## Pb3GeSSe2Te, 2D sheet, +1.5% uniaxial strain along a shortest lattice vector, other dimensions held
DFT-PBEsol results
remark: doubtful
electron affinity χ: 3.71 eV

## SnBiSbTe4, 2D sheet, +1% uniaxial strain in its plane, at right angles to a shortest lattice vector
HSE06@PBE results
electron affinity χ: 4.32 eV

## InGaSe2, 2D sheet
HSE06@PBE results
remark: doubtful
electron affinity χ: 3.83 eV

## Bi2P2SeS3Te2, 2D sheet
revPBE results
remark: doubtful
electron affinity χ: 4.93 eV

## tin(II) sulfide, 2D sheet
DFT (LDA) results
electron affinity χ: 3.40 eV

## Sn2SeTe, 2D sheet
DFT-PBEsol results
electron affinity χ: 3.52 eV

## Mo3Se5S, 2D sheet, +1.5% biaxial strain in its plane
DFT-PBE results
remark: doubtful
electron affinity χ: 4.26 eV

## Bi4Te3Se3, 2D sheet, +0.75% biaxial strain in its plane
HSE06@PBE results
electron affinity χ: 4.71 eV